First-principles data

With r2SCAN, we obtain for Gd2GeO5 (space group P21/c) (at 300 K) a lattice thermal conductivity of 2.1 W/(m K), an isotopically pure lattice thermal conductivity of 2.2 W/(m K), a lattice thermal conductivity in 100 nm grains of 1.8 W/(m K), a lattice thermal diffusivity of 0.91 mm²/s, an isochoric heat capacity of 2.37 MJ/(m³ K) and a heat capacity weighted anharmonic linewidth percent of frequency of 2.9.
With r2SCAN, we obtain for NaP₂S₆Sc (space group Fdd2) (for T = 600 K) a lattice thermal conductivity of 0.72 W/(m K), an isotopically pure lattice thermal conductivity of 0.72 W/(m K), a lattice thermal conductivity in 100 nm grains of 0.67 W/(m K), a lattice thermal diffusivity of 0.46 mm²/s, an isochoric heat capacity of 1.56 MJ/(m³ K) and a heat capacity weighted anharmonic linewidth percent of frequency of 6.9.
Calculations on AgHf₂O₈Te (space group Cmmm) (for T = 600 K) with r2SCAN yield a lattice thermal conductivity of 6.3 W/(m K), an isotopically pure lattice thermal conductivity of 6.3 W/(m K), a lattice thermal conductivity in 100 nm grains of 5.0 W/(m K), a lattice thermal diffusivity of 2.0 mm²/s, an isochoric heat capacity of 3.11 MJ/(m³ K) and a heat capacity weighted anharmonic linewidth percent of frequency of 3.3.
Calculations on monoclinic Ga₂O₃ (for T = 600 K) with r2SCAN yield a lattice thermal conductivity (a) of 6.2 W/(m K), a lattice thermal conductivity (b) of 10 W/(m K) and a lattice thermal conductivity (c) of 7.6 W/(m K).
Calculations on CrLa₂S₆Sc (space group P2₁/c) (for T = 300 K) with r2SCAN yield a lattice thermal conductivity of 2.8 W/(m K), an isotopically pure lattice thermal conductivity of 2.8 W/(m K), a lattice thermal conductivity in 100 nm grains of 1.9 W/(m K), a lattice thermal diffusivity of 1.6 mm²/s, an isochoric heat capacity of 1.75 MJ/(m³ K) and a heat capacity weighted anharmonic linewidth percent of frequency of 1.9.
Calculations on Sr-celsian (Al₂O₈Si₂Sr) (space group C2/c) (for T = 600 K) with r2SCAN yield a lattice thermal conductivity (a) of 1.5 W/(m K), a lattice thermal conductivity (b) of 1.3 W/(m K) and a lattice thermal conductivity (c) of 1.4 W/(m K).
With r2SCAN, we obtain for Cu₂O₁₄Sr₉Zn₄ (space group C2/m) (for T = 300 K) a lattice thermal conductivity of 3.3 W/(m K), an isotopically pure lattice thermal conductivity of 3.4 W/(m K), a lattice thermal conductivity in 100 nm grains of 2.4 W/(m K), a lattice thermal diffusivity of 1.4 mm²/s, an isochoric heat capacity of 2.31 MJ/(m³ K) and a heat capacity weighted anharmonic linewidth percent of frequency of 2.7.
With r2SCAN, we obtain for Cr₅CuSe₈ (space group F4̄3m) (for T = 300 K) (remark: metallic, and in good metals electrons carry most of the heat; the lattice part leaves out scattering by electrons, so may be too high) a lattice thermal conductivity of 4.9 W/(m K), an isotopically pure lattice thermal conductivity of 5.0 W/(m K), a lattice thermal conductivity in 100 nm grains of 3.0 W/(m K), a lattice thermal diffusivity of 2.6 mm²/s, an isochoric heat capacity of 1.89 MJ/(m³ K) and a heat capacity weighted anharmonic linewidth percent of frequency of 1.0.